CuAu-type InGaAs2, point defect Pd_{Ga}, In and Ga in alternate (001) planes (the real alloy is mostly random), charge -1, atom: As with 1 Ga at 2.42 Å, 1 Pd at 2.47 Å and 2 In at 2.62 Å, 2.5 Å from the defect | r²SCAN | As Bader charge q (ground state) -0.52 e | Bader charge difference Δq of As (defective minus pristine crystal) 0.17 e
zinc-blende GaAs (space group F-43m), Mg on Ga's site next to a vacancy of As, charge +2, atom: As with 3 Ga at 2.42 to 2.45 Å and 1 Mg at 2.49 Å, 2.5 Å from the defect | r²SCAN | As Bader charge q (ground state) -0.99 e | Bader charge difference Δq of As (defective minus pristine crystal) -0.32 e
wurtzite GaN, As_{N}–Li_{i} complex, charge +1, atom: As with 4 Ga at 2.26 to 2.28 Å and 1 Li at 2.56 Å, part of the defect | r²SCAN | As Bader charge q (ground state) -0.99 e